Computed values

* amorphous Ga-Zn oxide (Ga:Zn = 1:1), Ga atom (bonded to 4 O; 3.68 Å from the defect) at an O vacancy holding one H (charge -1; as H on metal; the missing O was bonded to 2 Ga and 1 Zn; nearest metals Ga at 1.2 Å, Ga at 1.7 Å, Zn at 2.7 Å, Ga at 3.5 Å and Zn at 3.6 Å): r2SCAN meta-GGA (remark: not checked against measurements; a learned potential made the glass; metals trap two of the electrons; without the cell's charged background, about 0.2 eV higher per unit of positive charge; with the core hole its sign may differ) initial-state contribution to the Ga 1s binding energy shift from the average over Ga atoms in the defect-free film -0.03 eV, initial-state contribution to the Ga 1s binding energy shift, referenced to the same atom with no defect present -0.02 eV
* monoclinic zirconium(IV) oxide, Se at the O position (Se_O), charge +1, spin 1/2, on the O site with 3 Zr at a mean 2.09 Å, about C1 symmetry, nucleus: Zr with 6 O at 2.03 to 2.25 Å and 1 Se at 2.95 Å, 2.95 Å from the atom with the most spin: HSE06 hybrid DFT (remark: this charge is never the stable one; the isotropic part lacks core polarization) anisotropic component (A∥ − A_iso)/2 of the ⁹¹Zr hyperfine tensor -2.83 MHz